DFT results

At the HSEsol level, a LaCu2Zn4(101) slab (No. 139) (film thickness 4.0 Å) shows a vacuum work function of 4.3 eV. At the DFT (PBEsol) level, the (10-10) surface of Pd2NiTe6 (P-31m) (6.0 Å film) shows a vacuum work function of 4.8 eV. According to r2SCAN meta-GGA, cadmium incorporated on the antimony sublattice (Cd_Sb) in a sheet of Cu2Sb2S5 (substituted fraction x = 1/8) (remark: doubtful) has a vacuum work function of 6.0 eV. At the DFT (PBEsol) level, the (001) surface of TiCoAl (Cmcm) (8.0 Å film) shows a vacuum work function of 4.2 eV. According to HSE06 hybrid DFT, a Sc2Zn2Sn(100) slab (No. 127) (film thickness 13.6 Å) has a vacuum work function of 3.5 eV. At the optB88-vdW level, a (010)-oriented film of Ba5ZnIn2 (~7 Å thick, indexed on the ordered crystal's axes) shows a vacuum work function of 2.3 eV. According to r2SCAN meta-GGA, a Zr2TiNb2N5(110) slab (No. 107) (film thickness 4.4 Å) has a vacuum work function of 2.8 eV. At the r2SCAN meta-GGA level, the (11-20) surface of SrGe2 (R-3m) (6.2 Å film) shows a vacuum work function of 3.2 eV. At the HSEsol+SOC level, a (001)-oriented film of Ba3Pd3Cu (film thickness ~15 Å, plane indexed on the ordered lattice, Rh replacing the outermost Pd atoms) shows a vacuum work function of 2.6 eV. At the r2SCAN meta-GGA level, a (010)-oriented film of YPtAg (~14 Å thick, indexed on the ordered crystal's axes) shows a vacuum work function of 2.6 eV. At the DFT-LDA level, the (10-10) surface of Sc3Ru2IrAl3 (P-62m) (11.7 Å film) shows a vacuum work function of 3.7 eV. According to r2SCAN meta-GGA, a Ca6Pt5Au(001) slab (No. 71) (film thickness 7.3 Å) has a vacuum work function of 3.1 eV. At the r2SCAN+SOC level, a Sr3BiS4(100) slab (No. 139) (film thickness 6.0 Å) (remark: doubtful) shows a vacuum work function of 2.5 eV. At the rVV10 level, a sheet of MoReS3Se (P2/m) (4 layers) shows a vacuum work function of 4.5 eV. According to HISS+SOC, a (010)-oriented film of Al2Cu (around 8 Å thick, {110} surface in the parent cubic setting, substitutional Ru on the outermost Cu sites) has a vacuum work function of 4.4 eV. At the SCAN+rVV10 level, the (100) surface of Ni3Ge (I4/mmm) (3.6 Å film) shows a vacuum work function of 4.8 eV. According to HSE06 hybrid DFT, a Hf6CuAs2(10-10) slab (No. 189) (film thickness 6.3 Å) has a vacuum work function of 4.0 eV. According to r2SCAN+SOC, a LaRhPF(100) slab (No. 129) (film thickness 9.7 Å) has a vacuum work function of 3.6 eV. According to HSEsol, the (101) surface of Ta2VMo3 (P4/mmm) (6.0 Å film) has a vacuum work function of 3.8 eV. At the HISS level, the (10-10) surface of YNi4Ga2Al (R-3m) (3.5 Å film) shows a vacuum work function of 3.5 eV. At the DFT-LDA level, the (110) surface of Nb5Pd4Au (P4/mmm) (3.9 Å film) shows a vacuum work function of 4.2 eV. According to DFT-LDA, a 2D sheet of HfTaS2Se2 (No. 10) (1L nanosheet) (remark: doubtful) has a vacuum work function of 5.3 eV. At the HSE06 hybrid DFT level, an YScAgCu(110) slab (No. 216) (film thickness 4.8 Å) shows a vacuum work function of 3.3 eV. At the HSE06 hybrid DFT level, an Y2Rh3Si(10-10) slab (No. 194) (film thickness 9.5 Å) shows a vacuum work function of 3.1 eV. At the HSE06 hybrid DFT level, a (110) film of SrLa2 (about 8 Å thick, with Ca for the outermost Sr) shows a vacuum work function of 2.8 eV. At the r2SCAN meta-GGA level, a (001)-oriented film of Ti2TaNb8 (film thickness ~12 Å, plane indexed on the ordered lattice, Sc replacing the outermost Nb atoms) shows a vacuum work function of 3.0 eV. According to r2SCAN+SOC, a ScPtSn(11-20) slab (No. 186) (film thickness 9.0 Å) has a vacuum work function of 4.4 eV. At the DFT (PBEsol) level, a LiAuP2(010) slab (No. 12) (film thickness 11.3 Å) shows a vacuum work function of 4.9 eV. At the DFT-LDA level, the (001) surface of CaIrO3 (Pnma) (7.9 Å film) shows a vacuum work function of 4.5 eV. At the r2SCAN meta-GGA level, a sheet of Zr12PS19Te4 shows a vacuum work function of 6.4 eV. At the r2SCAN+SOC level, a Nb2Ru(10-10) slab (No. 164) (film thickness 15.6 Å) shows a vacuum work function of 3.9 eV. According to DFT (PBEsol), a (110)-oriented film of TiRuRhZn (about 8 Å thick, with iridium in place of the outermost rhodium) has a vacuum work function of 4.8 eV.